DFT results

Compound & Case & Functional & Result \\
\hline
gaseous LaH(NMe2)2 & name: bis(dimethylamido)hydridolanthanum & ωB97M-V//ωB97X-D3(BJ) & N 2p contribution to the orbital from which the electron is removed in vertical ionisation 71 %; H 1s contribution to the orbital from which the electron is removed in vertical ionisation 18 %; La 5d contribution to the orbital from which the electron is removed in vertical ionisation 7 %; rms radius of the hole orbital for vertical ionization 1.8 angstrom \\
gaseous MoO2(NH2)(iPr-amd) & name: amido(N,N'-diisopropylacetamidinato)dioxomolybdenum & ωB97M-V//ωB97X-D3(BJ) & N 2p contribution to the orbital from which the electron is removed in vertical ionisation 84 %; C 2p contribution to the orbital from which the electron is removed in vertical ionisation 9 %; rms radius of the hole orbital for vertical ionization 1.9 angstrom \\